Calculated properties

[DFT-r2SCAN] amorphous In-Zn oxide (In:Zn = 1:5), O atom (bonded to 4 Zn; 3.95 Å from the defect) at interstitial H (charge +1; as a hydroxyl; nearest metals Zn at 2.4 Å, Zn at 2.4 Å, Zn at 2.6 Å, Zn at 2.6 Å and In at 2.7 Å) (remark: not checked against measurements; a learned potential made the glass; without the cell's charged background, about 0.2 eV higher per unit of positive charge; with the core hole its sign may differ): initial-state O 1s binding-energy shift (relative to its element's mean in the defect-free film) = -0.16 eV, initial-state O 1s binding-energy shift (relative to the same atom without the defect) = 0.06 eV
[DFT-r2SCAN] amorphous InGaZnO_x (In/Ga/Zn molar ratio 1/3/6), O atom (bonded to 1 Ga and 3 Zn; 3.71 Å from the defect) at an O vacancy with one H 3.6 Å away (charge -1; as H on metal; the missing O was bonded to 4 Zn; the metals nearest to the vacant site are Zn at 1.6 Å, In at 1.6 Å, Zn at 1.9 Å, Zn at 3.3 Å and Zn at 3.5 Å) (remark: not checked against measurements; a learned potential made the glass; metals trap two of the electrons, and in HSE06 such forms are almost never as stable as charge +1; without the cell's charged background, about 0.2 eV higher per unit of positive charge; with the core hole its sign may differ): initial-state O 1s binding-energy shift (relative to its element's mean in the defect-free film) = 0.16 eV, initial-state O 1s binding-energy shift (relative to the same atom without the defect) = 0.16 eV
[DFT-r2SCAN] amorphous In-Ga mixed oxide with a molar In-to-Ga ratio of 2:1, O atom (bonded to 2 In and 1 Ga; 3.27 Å from the defect) at interstitial H (charge -1; as a hydroxyl; nearest metals In at 2.6 Å, In at 2.6 Å, In at 2.6 Å, Ga at 2.8 Å and In at 2.9 Å) (remark: not checked against measurements; a learned potential made the glass; it may ionize in a larger cell; metals trap two of the electrons, and in HSE06 such forms are almost never as stable as charge +1; without the cell's charged background, about 0.2 eV higher per unit of positive charge; with the core hole its sign may differ): initial-state O 1s binding-energy shift (relative to its element's mean in the defect-free film) = -0.15 eV, initial-state O 1s binding-energy shift (relative to the same atom without the defect) = -0.21 eV
[DFT-r2SCAN] amorphous In-Ga-Zn oxide (In:Ga:Zn = 2:1:3), O atom (bonded to 2 In and 3 Zn; to 1 In and 3 Zn without the defect; 3.71 Å from the defect) at an O vacancy holding one H (charge -1; as H on metal; the missing O was bonded to 1 Ga and 3 Zn; nearest metals Ga at 1.8 Å, Zn at 1.9 Å, Zn at 2.5 Å, Zn at 2.9 Å and Zn at 3.3 Å) (remark: not checked against measurements; a learned potential made the glass; it may ionize in a larger cell; metals trap two of the electrons, and in HSE06 such forms are almost never as stable as charge +1; without the cell's charged background, about 0.2 eV higher per unit of positive charge; with the core hole its sign may differ): initial-state O 1s binding-energy shift (relative to its element's mean in the defect-free film) = -0.30 eV, initial-state O 1s binding-energy shift (relative to the same atom without the defect) = 0.10 eV
[DFT-r2SCAN] amorphous InGaZnO_x (In/Ga/Zn molar ratio 2/3/1), O atom (bonded to 3 In; 2.82 Å from the defect) at an O vacancy holding one H (charge -1; as H on metal; the missing O was bonded to 2 In, 1 Ga and 1 Zn; nearest metals In at 2.1 Å, Zn at 2.1 Å, Ga at 2.3 Å, In at 2.9 Å and Ga at 3.4 Å) (remark: not checked against measurements; a learned potential made the glass; it may ionize in a larger cell; metals trap two of the electrons, and in HSE06 such forms are almost never as stable as charge +1; without the cell's charged background, about 0.2 eV higher per unit of positive charge; with the core hole its sign may differ): initial-state O 1s binding-energy shift (relative to its element's mean in the defect-free film) = -0.17 eV, initial-state O 1s binding-energy shift (relative to the same atom without the defect) = 0.27 eV
[DFT-r2SCAN] amorphous In-Ga-Zn oxide (In:Ga:Zn = 2:1:2), O atom (bonded to 1 In and 3 Zn; 3.63 Å from the defect) at interstitial H (charge +1; as a hydroxyl; nearest metals Zn at 2.5 Å, In at 2.6 Å, In at 2.7 Å, Zn at 2.9 Å and In at 3.1 Å) (remark: not checked against measurements; a learned potential made the glass; without the cell's charged background, about 0.2 eV higher per unit of positive charge; with the core hole its sign may differ): initial-state O 1s binding-energy shift (relative to its element's mean in the defect-free film) = -0.15 eV, initial-state O 1s binding-energy shift (relative to the same atom without the defect) = 0.04 eV
[DFT-r2SCAN] amorphous In-Ga-Zn oxide (In:Ga:Zn = 3:1:1), O atom (bonded to 2 In, 1 Ga and 1 Zn; 2.53 Å from the defect) at an O vacancy holding one H (charge -1; as H on metal; the missing O was bonded to 2 In and 2 Zn; nearest metals Zn at 1.7 Å, In at 1.9 Å, Zn at 2.2 Å, In at 2.4 Å and Zn at 3.3 Å) (remark: not checked against measurements; a learned potential made the glass; it may ionize in a larger cell; metals trap two of the electrons, and in HSE06 such forms are almost never as stable as charge +1; without the cell's charged background, about 0.2 eV higher per unit of positive charge; with the core hole its sign may differ): initial-state O 1s binding-energy shift (relative to its element's mean in the defect-free film) = 0.22 eV, initial-state O 1s binding-energy shift (relative to the same atom without the defect) = -0.26 eV
[DFT-r2SCAN] amorphous InGaZnO_x (In/Ga/Zn molar ratio 4/1/1), O atom (bonded to 1 In and 2 Ga; to 2 In and 2 Ga without the defect; 3.87 Å from the defect) at an O vacancy (charge +2; the missing O was bonded to 2 In and 1 Ga; nearest metals Ga at 2.2 Å, In at 2.3 Å, In at 2.4 Å, Zn at 3.0 Å and In at 3.0 Å) (remark: not checked against measurements; a learned potential made the glass; includes a lasting rearrangement of the glass; without the cell's charged background, about 0.2 eV higher per unit of positive charge; with the core hole its sign may differ): initial-state O 1s binding-energy shift (relative to its element's mean in the defect-free film) = 0.40 eV, initial-state O 1s binding-energy shift (relative to the same atom without the defect) = 0.56 eV